Computed values

Task: estimate the DD-RSH-CAM result for a K substitutional on Ga (KGa) in luzonite AlGa$_{3}$As$_{4}$ (space group P$\bar{4}$3m) (alloy with ordered site occupancies).
Answer: distance from the K atom to its nearest neighbour, As (charge +1) 2.93 Å, displacement of the K atom from the lattice site (charge +1) 1.05 Å, distance from the K atom to its nearest neighbour, As (charge 0) 2.87 Å, displacement of the K atom from the lattice site (charge 0) 0.87 Å, distance from the K atom to its nearest neighbour, As (charge -1) 2.85 Å and displacement of the K atom from the lattice site (charge -1) 0.93 Å